{"formula": "rhombohedral In₄ZnP₄S", "sg": "R3m, #160", "xc": "r2SCAN+D4+SOC", "remark": "doubtful: it includes the strain energy of another functional's geometry", "energy of formation [eV per atom]": -0.5}
{"formula": "InAl3P3As", "sg": "Pmm2", "xc": "BEEF-vdW", "energy of formation [eV per atom]": -0.5}
{"formula": "monoclinic MoV₂O₈", "sg": "Cm, #8", "xc": "PBEsol", "energy of formation [eV per atom]": -2.2}
{"formula": "trigonal Li₃Ca₂", "sg": "P3̄m1, #164", "xc": "MS1", "energy of formation [eV per atom]": 0.1}